DFT results

Rb₂KLiBr₄ in Imma by r2SCAN+rVV10 => m_h* (∥ c) 3.2 mₑ, m_h* (∥ a) 3.3 mₑ, hole effective mass along the b axis 3.6 mₑ